compound, space group, case, method, remark, maximum zone-center phonon frequency (no LO-TO splitting) [cm⁻¹]
SrCaAu2Ga2, "P-3m1, #164", "+1.5% [1-100] uniaxial strain, lateral dimensions fixed", r²SCAN, without LO-TO splitting, 203